First-principles data

Q: What does r2SCAN+rVV10 shifted to the HSE06 gap give for Tl2CeMgSe4 in P2/m?
A: The theoretical onset above band gap is 0.83 eV, the onset of direct absorption at 10 per μm is 2.24 eV, the direct absorption at 589 nm is 6.0 per μm and the efficiency of an ideal solar cell 0.5 μm thick by direct absorption is 13.0 %.

Q: What does r2SCAN shifted to the HSE06 gap give for Na6CrP4 in P63mc?
A: The theoretical onset above band gap is 0.06 eV, the onset of direct absorption at 10 per μm is 1.30 eV, the direct absorption at 589 nm is 19 per μm and the efficiency of an ideal solar cell 0.5 μm thick by direct absorption is 31.0 %.

Q: What does r2SCAN+rVV10 shifted to the HSE06 gap give for Sn2UTl3S6 in C2/m, #12?
A: The theoretical onset above band gap is 0.16 eV, the onset of direct absorption at 10 per μm is 2.33 eV, the direct absorption at 589 nm is 8.0 per μm and the efficiency of an ideal solar cell 0.5 μm thick by direct absorption is 24.7 %.

Task: estimate the r2SCAN+rVV10 shifted to the HSE06 gap result for PaCa2Tl3S6 in C2/m, #12.
Answer: theoretical onset above band gap 0.54 eV, onset of direct absorption at 10 per μm 3.50 eV, direct absorption at 589 nm 0.00 per μm and efficiency of an ideal solar cell 0.5 μm thick by direct absorption 3.9 %

Task: estimate the r2SCAN shifted to the HSE06 gap result for InS2H in Pmn21, #31.
Answer: theoretical onset above band gap 0.22 eV, onset of direct absorption at 10 per μm 3.30 eV, direct absorption at 589 nm 0.91 per μm and efficiency of an ideal solar cell 0.5 μm thick by direct absorption 18.6 %

Task: estimate the r2SCAN+rVV10 shifted to the HSE06 gap result for Sn2GeS4 in P21/c, #14.
Answer: theoretical onset above band gap 0.37 eV, onset of direct absorption at 10 per μm 3.03 eV, direct absorption at 589 nm 0.00 per μm and efficiency of an ideal solar cell 0.5 μm thick by direct absorption 9.9 %

Task: estimate the r2SCAN+rVV10 shifted to the HSE06 gap result for Na2CeBr6 in P-31c.
Answer: theoretical onset above band gap 0.19 eV, onset of direct absorption at 10 per μm 2.92 eV, direct absorption at 589 nm 0.00 per μm and efficiency of an ideal solar cell 0.5 μm thick by direct absorption 6.3 %

Q: What does r2SCAN shifted to the HSE06 gap + spin-orbit coupling give for SrBiAlS4 in P21/m?
A: The theoretical onset above band gap is 0.08 eV, the onset of direct absorption at 10 per μm is 2.46 eV, the direct absorption at 589 nm is 0.00 per μm and the efficiency of an ideal solar cell 0.5 μm thick by direct absorption is 15.9 %.

Task: estimate the r2SCAN+U shifted to the HSE06 gap result for AcMn2PaO8 in I-4.
Answer: theoretical onset above band gap 0.04 eV, onset of direct absorption at 10 per μm 3.08 eV, direct absorption at 589 nm 0.00 per μm and efficiency of an ideal solar cell 0.5 μm thick by direct absorption 7.6 %

Q: What does r2SCAN shifted to the HSE06 gap + spin-orbit coupling give for SnCuBiSe3 in P21/m, #11?
A: The theoretical onset above band gap is 0.15 eV, the onset of direct absorption at 10 per μm is 1.05 eV, the direct absorption at 589 nm is 67 per μm and the efficiency of an ideal solar cell 0.5 μm thick by direct absorption is 20.2 %.

Q: What does r2SCAN+rVV10 shifted to the HSE06 gap give for CsAuP2S7 in C2/c?
A: The theoretical onset above band gap is 0.12 eV, the onset of direct absorption at 10 per μm is 2.76 eV, the direct absorption at 589 nm is 0.00 per μm and the efficiency of an ideal solar cell 0.5 μm thick by direct absorption is 11.4 %.

Q: What does r2SCAN+rVV10 shifted to the HSE06 gap give for C10H13N3O3 in P21, #4?
A: The theoretical onset above band gap is 0.02 eV, the onset of direct absorption at 10 per μm is 2.54 eV, the direct absorption at 589 nm is 0.00 per μm and the efficiency of an ideal solar cell 0.5 μm thick by direct absorption is 9.6 %.

Q: What does r2SCAN+rVV10 shifted to the HSE06 gap give for ordered W0.25Mo0.75SeS in P3m1, #156?
A: The theoretical onset above band gap is 0.92 eV, the onset of direct absorption at 10 per μm is 2.09 eV, the direct absorption at 589 nm is 11 per μm and the efficiency of an ideal solar cell 0.5 μm thick by direct absorption is 11.2 %.

Task: estimate the r2SCAN+rVV10 shifted to the HSE06 gap result for Cs5LiAs2 in P63/mmc.
Answer: theoretical onset above band gap 0.68 eV, onset of direct absorption at 10 per μm 1.70 eV, direct absorption at 589 nm 15 per μm and efficiency of an ideal solar cell 0.5 μm thick by direct absorption 13.0 %

Task: estimate the r2SCAN+rVV10 shifted to the HSE06 gap result for OsLa6NaI12 in R-3, #148.
Answer: theoretical onset above band gap 0.00 eV, onset of direct absorption at 10 per μm 1.18 eV, direct absorption at 589 nm 6.0 per μm and efficiency of an ideal solar cell 0.5 μm thick by direct absorption 20.4 %

Task: estimate the r2SCAN shifted to the HSE06 gap + spin-orbit coupling result for ScSeAt in Pmmn.
Answer: theoretical onset above band gap 0.35 eV, onset of direct absorption at 10 per μm 2.25 eV, direct absorption at 589 nm 4.8 per μm and efficiency of an ideal solar cell 0.5 μm thick by direct absorption 22.0 %